Computed values

Formula & System & Functional & Remark & Result \\
\hline
the gas-phase abstraction SiH3N(CH3)2 + Cl → SiH2N(CH3)2 + HCl & - & PW6B95-D3(BJ)//ωB97X-D3(BJ) & - & ΔH$_{rxn}$ at 298 K -64.5 kJ mol⁻¹ \\
gas-phase reaction H2O + SiF(OSiH3)3 → HF + Si(OH)(OSiH3)3 & second reactant: a molecular model of a fluoride; surface modeled: silica & r2SCAN-D4//ωB97X-D3(BJ) & not checked against measurements & ΔH$_{rxn}$ at 298 K 40.6 kJ mol⁻¹ \\
gas-phase reaction HfCp2Cl2 + Si(OH)2(OSiH3)2 → Hf(OSi(OH)(OSiH3)2)Cp2Cl + HCl & second reactant: a molecular model of a geminal silanol; surface modeled: silica & PW6B95-D3(BJ)//ωB97X-D3(BJ) & not checked against measurements & ΔH$_{rxn}$ at 298 K -4.1 kJ mol⁻¹ \\
gas-phase reaction Li(OtBu) → Li(OH) + Me2C=CH2 & - & ωB97M(2)//PBE0-D3(BJ) & not checked against measurements & enthalpy of reaction at 298 K 67.1 kJ mol⁻¹ \\
the gas-phase reaction Al(C2H5)2Br → Al(C2H5)(CH2)Br + CH3 & - & RPBE//PBE0-D3(BJ) & not checked against measurements & enthalpy of reaction at 298 K 310.7 kJ mol⁻¹ \\
ligand-exchange channel of the gas-phase RuCl4 + SiH3N(CH3)2 reaction leading to Ru(N(CH3)2)Cl3 + SiH3Cl & - & r2SCAN-D4//ωB97X-D3(BJ) & not checked against measurements; a ground state's spin is unsure & ΔH$_{rxn}$ at 298 K -81.0 kJ mol⁻¹ \\
gas-phase reaction Ru(cyclo[CHCHCHCHN])(EtCp) + C6H5OH → Ru(OC6H5)(EtCp) + cyclo[CHCHCHCHNH] & second reactant: a molecular model of a phenolic hydroxyl; surface modeled: an oxidised carbon mask, or a resist & ωB97M-V//ωB97X-D3(BJ) & not checked against measurements; the new group bends back onto the metal, which a surface may not allow & ΔH$_{rxn}$ at 298 K 129.1 kJ mol⁻¹; free enthalpy of reaction Δ$_{r}$G at 100 °C and 1 bar 129.3 kJ mol⁻¹; free enthalpy of reaction Δ$_{r}$G at 200 °C and 1 bar 129.8 kJ mol⁻¹; free enthalpy of reaction Δ$_{r}$G at 300 °C and 1 bar 130.3 kJ mol⁻¹; free enthalpy of reaction Δ$_{r}$G at 400 °C and 1 bar 130.9 kJ mol⁻¹ \\
gas-phase reaction BHCl2 → BCl2 + H & - & rev-vdW-DF2//PBE0-D3(BJ) & not checked against measurements & enthalpy of reaction at 298 K 428.1 kJ mol⁻¹ \\